DFT results

[r2SCAN] NbGaAlGe (I-4m2), (112) surface: work function = 4.41 eV
[r2SCAN] PdPtCdBi (Cmcm, no. 63), (1 3 1) slab: work function = 4.40 eV
[r2SCAN] Co3Ga (P6_3/mmc, no. 194), (10-10) slab: work function = 4.73 eV
[r2SCAN] ZrCoGa2Al3 (Cmmm, no. 65), (1 1 1) slab, spin-restricted: work function = 4.60 eV
[r2SCAN] AcNi2As2 (Pnma, no. 62), (0 0 1) slab, spin-restricted: work function = 3.13 eV
[r2SCAN] Sm2Ge2O7 pyrochlore, (4 1 1) slab: work function = 5.82 eV
[PBEsol] SrPd2Bi2 (I4/mmm, no. 139), (1 0 3) slab: work function = 3.80 eV
[r2SCAN] NdCo9Si4 (I4/mcm, no. 140), (1 0 0) slab: work function = 3.76 eV
[r2SCAN] La3SiN (Pm-3m, no. 221), (2 1 0) slab: work function = 2.44 eV
[r2SCAN] Sc4V6C9 (C2/m), (10-2) surface: work function = 3.94 eV
[PBEsol] Ta2BC (Cmcm), (010) surface: work function = 4.52 eV
[r2SCAN+rVV10] Cs2AuH2 (Cmce, no. 64), (4 0 1) slab: work function = 1.91 eV